{"compound": "intermetallic LiRhGa2", "space_group": "Fm-3m, cubic", "method": "GGA-PBEsol", "electrons' mean free path at 300 K [nm]": 5.138}
{"compound": "intermetallic YIr2Zn", "space_group": "R3m, rhombohedral", "method": "PET-OMat-S (machine-learned potential)", "volume [Å³/atom]": 19.2}
{"compound": "Ca4AsSeSCl", "space_group": "I-4m2", "system": "-0.5% uniaxial strain along [100]", "method": "r²SCAN", "lattice constant c [Å]": 11.86, "density [g/cm³]": 3.155, "mean distance to the nearest neighbour [Å]": 2.869, "shortest distance from Se to its first shell of neighbours [Å]": 2.906, "longest distance from Se to its first shell of neighbours [Å]": 3.042, "mean transverse strain [%]": 0.084}
{"compound": "Cs2SbOCl5", "space_group": "I4mm", "method": "GGA-PBEsol", "energy of formation [eV/atom]": -1.41}
{"compound": "SeO3", "space_group": "Pnna, orthorhombic", "method": "GGA-PBEsol", "highest zone-centre vibration of the computed cell [cm⁻¹]": 735.1}
{"compound": "intermetallic MnFe2Co3", "space_group": "P2/m, monoclinic", "method": "PBEsol+DMFT", "largest lasting moment of a d shell in the paramagnet [μB]": 1.117, "largest instantaneous moment of a d shell [μB]": 2.315, "mass enhancement of the quasiparticles": 2.218}
{"compound": "BaCdO2 (barium cadmium oxide)", "space_group": "P3121, trigonal", "method": "GGA-PBEsol", "mean electron mass [m_e]": 0.41}
{"compound": "Al2GaPAs2", "space_group": "I-4m2, tetragonal", "method": "DFT-LDA", "elastic Debye temperature [K]": 400.4, "hole mass (harmonic mean over directions) [m_e]": 0.228}
{"compound": "CaLaS2", "space_group": "P4/mmm", "method": "HSE", "calculated band gap [eV]": 0.00}
{"compound": "MgCaS2 (magnesium calcium sulfide)", "space_group": "R-3m, rhombohedral", "method": "r²SCAN", "volume [Å³/atom]": 20.3}
{"compound": "intermetallic SrAl", "space_group": "P63/mmc, hexagonal", "method": "BEEF-vdW", "remark": "doubtful", "density of states within about 0.2 eV of the Fermi level [states/eV per atom]": 0.513}
{"compound": "Ga2In2PSb3", "space_group": "Cm, monoclinic", "method": "SevenNet-l3i5 (machine-learned potential)", "energy of formation [eV/atom]": -0.17}
{"compound": "Tl2PbSe2O8", "space_group": "R-3m, rhombohedral", "method": "GGA-PBEsol", "lowest optical phonon at the zone centre (negative if imaginary) [cm⁻¹]": -41.24, "mean electronic relative permittivity": 4.301, "long-wavelength refractive index (mean over directions)": 2.074, "birefringence (extraordinary less ordinary index)": 0.011}
{"compound": "Al3NP2", "space_group": "P3m1", "method": "PET-OMat-S+D3(BJ) (machine-learned potential)", "volume [Å³/atom]": 16.7}
{"compound": "intermetallic CaZrPt2", "space_group": "P4/mmm, tetragonal", "method": "SevenNet-l3i5 (machine-learned potential)", "elastic constant C44 [GPa]": 29.01, "Poisson's ratio (Hill average)": 0.356, "longitudinal speed of sound in a polycrystal [km/s]": 3.733, "transverse speed of sound in a polycrystal [km/s]": 1.763, "elastic Debye temperature [K]": 215.3}
{"compound": "InTe (indium telluride)", "space_group": "C2/m, monoclinic", "system": "on the lattice of InSe", "method": "rVV10", "remark": "without LO-TO splitting", "top optical phonon [cm-1]": 220}